{"formula": "Ni2Al3", "sg": "P-3m1", "case": "P migration by the interstitial mechanism, at rest P takes a site of Al and pushes that atom out", "xc": "RPBE on rescaled r2SCAN geometries", "remark": "not checked against measurements", "classical energy barrier to three-dimensional migration (no ZPE) [eV]": 2.42, "activation energy for three-dimensional migration including r2SCAN zero-point energy [eV]": 2.40}
{"formula": "Mo3Si", "sg": "Pm-3n", "case": "S migration by the interstitial mechanism", "xc": "RPBE on rescaled r2SCAN geometries", "remark": "not checked against measurements", "classical energy barrier to three-dimensional migration (no ZPE) [eV]": 0.36, "activation energy for three-dimensional migration including r2SCAN zero-point energy [eV]": 0.34}